compound	space group	method	remark	energy of formation [eV/atom]
Ba2CaNbO6	C2/m	DFT (LDA)	doubtful: it includes the strain energy of another functional's geometry	-3.23
NiPtBi2	P-3m1	DFT-HSE06	doubtful: it includes the strain energy of another functional's geometry	-0.22
La2NiAl4Ge2	I4/mmm	DFT-PBEsol	-	-0.65
ordered YSi1.5Ge1.5	C2/m	WC	doubtful: it includes the strain energy of another functional's geometry	-0.48